First-principles data

Calculations on Rb4GaBr5 (I4) with r2SCAN+rVV10 yield an average QTAIM atomic volume of Rb of 29.3 Å3, an average QTAIM atomic volume of Ga of 28.9 Å3 and an average QTAIM atomic volume of Br of 46.1 Å3.